A Si dangling bond (backed by three Si, a centre of the Pb family) near the interface of SiO2 on Si(110) (0.8 Å into the Si from interface 2, total charge 0, reaction: Si• + H2 → Si-H + H) was studied in r2SCAN + transition-state theory with a kT/h prefactor (remark: one path at one site in one model; the released atom ends up bonded, not free; the same calculation in HSE06 missed its lab check), where its log10 of the zero-point-corrected forward rate per second (at 125 °C) equals 1.8, its log10 of the zero-point-corrected forward rate per second (at 400 °C) equals 6.6, its log10 of the zero-point-corrected reverse rate per second (at 125 °C) equals 10.7 and its log10 of the zero-point-corrected reverse rate per second (at 400 °C) equals 11.8.
an interfacial Si dangling bond (C₃ back-bonds) at nitrided SiO2 on polar 4H-SiC (0.7 Å into the 4H-SiC from interface 1, the Si face, (0001), of 4H-SiC against nitrided SiO2, total charge 0, reaction: Si-H + H′2 → Si-H′ + HH′) was studied in r2SCAN+rVV10 + transition-state theory with a kT/h prefactor (remark: one path at one site in one model; the same calculation in HSE06 missed its lab check), where its log10 of the zero-point-corrected forward rate per second (at 125 °C) equals -17.5, its log10 of the zero-point-corrected forward rate per second (at 400 °C) equals -4.8, its log10 of the zero-point-corrected reverse rate per second (at 125 °C) equals -17.5 and its log10 of the zero-point-corrected reverse rate per second (at 400 °C) equals -4.8.